When C15H12BF4N3O (P-1, no. 2) is calculated with r2SCAN+rVV10 shifted to the HSE06 gap, the photon energy at which the direct absorption coefficient reaches 1 μm⁻¹ is 2.80 eV, the computed absorption onset energy minus bandgap is 0.07 eV, the photon energy at which the direct absorption coefficient reaches 10 μm⁻¹ is 3.00 eV, the direct absorption coefficient at 589 nm is 0.00 per μm and the theoretical maximum power conversion efficiency of a 0.5 μm thick solar cell from direct absorption is 6.8 %. We ran r2SCAN+U shifted to the HSE06 gap on Mg2NiF6 (P42/mnm) and found that its photon energy at which the direct absorption coefficient reaches 1 μm⁻¹ is 7.03 eV, its computed absorption onset energy minus bandgap is 0.39 eV, its photon energy at which the direct absorption coefficient reaches 10 μm⁻¹ is 7.08 eV, its direct absorption coefficient at 589 nm is 0.00 per μm and its theoretical maximum power conversion efficiency of a 0.5 μm thick solar cell from direct absorption is 0.0 %.